Q: What does PBE give for Hf4O12SnZr (space group #23) (remark: doubtful: it includes the strain energy of another functional's geometry)?
A: The energy relative to the composition-weighted average of ZrHf2O6 and SnHf2O6 in their C222 forms is -0.096 meV per atom.